Ca2Nb2O7 (P21) | HSE | theoretical band gap: 4.6 eV; vs experimental value: Ca2Nb2O7 (phase not stated): band gap = 4.3 eV (powder)
trigonal Sr3Zn2In2Ge4 (P-3m1, No. 164) | HSE | theoretical band gap: 0.0 eV